Simulation summary

Crystal  Symmetry  System  Method  Distance from the Ba atom to its nearest neighbour, As (charge 0) [Å]  Displacement of the Ba atom from the lattice site (charge 0) [Å]  Distance from the Ba atom to its nearest neighbour, As (charge -1) [Å]  Displacement of the Ba atom from the lattice site (charge -1) [Å]
Al8SbAs7  F-43m  Ba on Al's site, an ordered alloy, on the 16e site with 4 As neighbours at a mean 2.48 Å  r²SCAN  2.96  0.85  2.99  0.48